With r²SCAN+D3(BJ), we obtain for C18Br6 (Fdd2) a longest distance from C to its first shell of neighbours of 1.387 Å. Calculations on C10H8I2N2Pt (C2/c) (at 1.5 GPa) with HSE06+D3 yield a longest distance from C to its first shell of neighbours of 1.453 Å and a change in volume of -9.556 %. With HSE06+D3, we obtain for C8O4Te2 (Pnnm) (+2% (001) biaxial strain) a longest distance from C to its first shell of neighbours of 1.490 Å. Calculations on Mn5FeC2 (Pmn21) (at 6 GPa) with r²SCAN yield a longest distance from C to its first shell of neighbours of 1.994 Å and a change in volume of -1.675 %. With GGA-PBEsol, we obtain for YBa5C6 (C2/m) (-0.75% axial strain in the [010] direction) a longest distance from C to its first shell of neighbours of 2.444 Å and a mean transverse strain of 0.318 %. With r²SCAN, we obtain for Sc6Mn3AlGa2C3 (C2/m) (-0.8% uniaxial strain along [100]) a longest distance from C to its first shell of neighbours of 1.844 Å and a mean transverse strain of 0.229 %. With HSE06+D3, we obtain for CF4 (Cmc2_1) (at p = 1 GPa) a longest distance from C to its first shell of neighbours of 1.326 Å and a change in volume of -10.31 %. Calculations on CS2 (Pbcn) (at p = 1 GPa) with HSE06+D3 yield a longest distance from C to its first shell of neighbours of 1.540 Å and a change in volume of -16.30 %. Calculations on C20H16 (P-1) (at p = 4.5 GPa) with HSE06+D3 yield a longest distance from C to its first shell of neighbours of 1.494 Å and a change in volume of -17.54 %. With r²SCAN, we obtain for Ti3C2N (Immm) (at p = 9 GPa) a longest distance from C to its first shell of neighbours of 2.132 Å and a change in volume of -3.043 %. Calculations on SnSi5C2 (Pmm2) with r²SCAN yield a longest distance from C to its first shell of neighbours of 1.612 Å. Calculations on C9H6CrO3 (P21/m) (at 2 GPa) with HSE06+D3 yield a longest distance from C to its first shell of neighbours of 1.163 Å and a change in volume of -11.36 %. Calculations on CoFeCrYC (Pmmm) (-4.5% (001) biaxial strain) with GGA-PBEsol yield a longest distance from C to its first shell of neighbours of 2.034 Å and a strain normal to the (001) plane of 2.497 %. Calculations on C10H14N4NiO10 (P-1) (at p = 6 GPa) with rVV10 yield a longest distance from C to its first shell of neighbours of 1.492 Å and a change in volume of -17.85 %. With HSE06+D3, we obtain for CBr3F3Ge (C2/m) (at 4 GPa) a longest distance from C to its first shell of neighbours of 1.349 Å and a change in volume of -24.61 %. With HSE06+D3, we obtain for C2N2Te2 (P2_12_12_1) (at p = 4 GPa) a longest distance from C to its first shell of neighbours of 1.159 Å and a change in volume of -20.18 %. With r²SCAN+D3(BJ), we obtain for C2H6N4Se2 (P2_1/c) (+1% (001) biaxial strain) a longest distance from C to its first shell of neighbours of 1.484 Å. With HSE06+D3, we obtain for C6H4BrNO (P2_1) (at p = 4 GPa) a longest distance from C to its first shell of neighbours of 1.410 Å and a change in volume of -21.56 %. Calculations on C6Br6 (P21/c) (+0.75% biaxial strain in the (100) plane) with HSE06+D3 yield a longest distance from C to its first shell of neighbours of 1.398 Å and a strain normal to the (100) plane of -0.534 %. With rVV10, we obtain for C12H20CoN2O12 (C2/m) (at p = 1 GPa) a longest distance from C to its first shell of neighbours of 1.504 Å and a change in volume of -4.475 %. Calculations on monoclinic benzene (C6H6) (P2_1/c) (at p = 4 GPa) with HSE06+D3 yield a longest distance from C to its first shell of neighbours of 1.081 Å and a change in volume of -20.24 %. With r²SCAN+D3(BJ), we obtain for C10H6F6N2O2 (P-1) (at p = 4 GPa) a longest distance from C to its first shell of neighbours of 1.403 Å and a change in volume of -14.39 %. Calculations on C5H10CdN4O4S2 (P212121) with r²SCAN+D3(BJ) yield a longest distance from C to its first shell of neighbours of 1.327 Å. With HSE06+D3, we obtain for hexachlorobenzene (C6Cl6) (+1% (100) biaxial strain) a longest distance from C to its first shell of neighbours of 1.397 Å and a strain normal to the (100) plane of -0.883 %.